First-principles data

Compound, Symmetry, Case, Functional, Result
ZrI2, -, "neutral I vacancy (site 1 of 2) in a sheet, supercell of 36 atoms", LDA, E_vac − E_CBM 3.64 eV
CsRbAg2HfSe4, P2, "neutral Hf-on-Ag antisite (site 2 of 2), 36-atom cell, from the pure elements", r²SCAN, energy of formation 0.77 eV